DFT results

r²SCAN+D3(BJ) predicts that monoclinic Sb4O2S2TeSe (Cm) has a frequency of the lowest Γ-point optical mode (negative values denote imaginary frequencies) of 22.17 cm^-1.

r2SCAN meta-GGA gives monoclinic ZrSrBaS4 (P2_1/m) a conduction-band effective mass of 0.70 m0.

r2SCAN meta-GGA gives NiBi2 (C2/m) (remark: without LO-TO splitting) a maximum zone-center phonon frequency (no LO-TO splitting) of 211 cm^-1.

r2SCAN meta-GGA predicts that monoclinic Cd2Pt4YCa3 (C2) has a crystallographic density Dx of 9.118 g/cm3, a mean nearest-neighbor separation of 2.812 Å, an a-axis lattice constant of 7.396 Å, a lattice parameter b of 8.414 Å, a cell parameter along the c axis of 7.395 Å and a lattice angle β of the conventional cell of 106.0 °.

r²SCAN+rVV10 gives rhombohedral NiCo (R-3m) a V/N of 10.5 Å³ per atom.

MACE-MPA-0 (machine-learned potential) predicts that Na2CdSnTe4 (I-4) (on the lattice of Na2ZnSnTe4) has a frequency of the lowest Γ-point optical mode (negative values denote imaginary frequencies) of 23.13 cm^-1.

r2SCAN meta-GGA gives Ca3MgSe4 (Imm2) an avg. distance from Ca to its 4 NNs of 2.869 Å.

DFT (PBEsol) predicts that cubic RuNbAs (F-43m) has a frequency of the lowest Γ-point optical mode (negative values denote imaginary frequencies) of 201.9 cm^-1, a mean high-frequency relative permittivity of 22.30, a lattice thermal conductivity at room temperature, averaged over x, y and z of 36.53 W m-1 K-1, an average lattice thermal conductivity of the isotopically pure crystal at room temperature of 38.21 W m-1 K-1, a static refractive index n(0) averaged over directions of 4.723 and an optical anisotropy Δn (ne − no) of 0.000.

DFT (PBEsol) gives trigonal AlGa2AsSb2 (P3m1) (under uniaxial strain of +2.25% in the [0001] direction) (remark: without LO-TO splitting) a maximum zone-center phonon frequency (no LO-TO splitting) of 317 cm^-1.

HLE17 predicts that Ba6GeO8 (Fm-3m) has a conduction-band effective mass of 0.51 m0.

PET-MAD-S 1.6 (machine-learned potential) gives monoclinic NbYSe4 (C2/c) (remark: without LO-TO splitting) a maximum zone-center phonon frequency (no LO-TO splitting) of 291 cm^-1.

r2SCAN meta-GGA gives tetragonal RhTi2 (I4/mmm) (under uniaxial strain of -3% in the [001] direction) a theoretical band gap of 0.00 eV. Experiment gives unstrained RhTi2 (phase not stated) a band gap of 0 eV (a metal, no gap).

r2SCAN meta-GGA gives trigonal Cd4Be2SeTe5 (P3m1) a theoretical direct gap Eg,dir of 1.096 eV.

GAM gives tetragonal ordered Cs0.5K1.5S (P-4m2) a V/N of 38.4 Å³ per atom.

PBEsol+DMFT predicts that trigonal Ru3As2 (P-3m1) has a largest long-lived d-shell local moment in the paramagnetic state of 0.112 Bohr magnetons, a max. d-shell μ_inst of 1.474 Bohr magnetons and a quasi-particle mass in units of the bare band mass of 1.181.

optB88-vdW predicts that cubic Ni2TiSi (Fm-3m) has a formation energy of -0.59 eV per atom.

N12 gives rhombohedral RhSrF6 (R-3) an average DOS within approximately ±0.2 eV of the Fermi level of 0.962 states/eV per atom, a spin polarization near the Fermi level of -97.89 % and a largest on-site spin moment of 0.667 Bohr magnetons.

r2SCAN meta-GGA predicts that trigonal B4N2PAs (P3m1) ([11-20], [0001] shear strain component = +2.25%) has a mean nearest-neighbor separation of 1.706 Å, a shortest center-to-vertex distance in the As coordination polyhedron of 1.910 Å and a distance from As to its farthest first-shell neighbor of 2.062 Å.

r2SCAN meta-GGA predicts that tetragonal CuAu2 (I4/mmm) has a V/N of 15.6 Å³ per atom.

DFT (PBEsol) gives monoclinic CuYSe2 (C2/m) a formation energy of -1.24 eV per atom.

r²SCAN-L gives trigonal Zn5MgS3Se3 (P3m1) a V/N of 21.8 Å³ per atom.

optB86b-vdW predicts that Nb3Mn2Ag (P4/mmm) has an average DOS within approximately ±0.4 eV of the Fermi level of 0.785 states/eV per atom.

PET-OMat-S (machine-learned potential) gives SnGe4S2Se3 (R3m) a G_VRH of 19.85 GPa, an E_VRH of 49.92 GPa, a single-crystal elastic constant C11 of 77.76 GPa, a single-crystal elastic constant C12 of 22.08 GPa, a single-crystal elastic constant C13 of 25.93 GPa and a single-crystal elastic constant C33 of 32.92 GPa.

PET-MAD-S 1.6 (machine-learned potential) predicts that cristobalite-type BAsO4 ((110)-plane biaxial strain: -1.2%) has a strain-induced change in total energy of 1.369 meV per atom and a mean in-plane normal stress in the tension-positive convention of -1.627 GPa.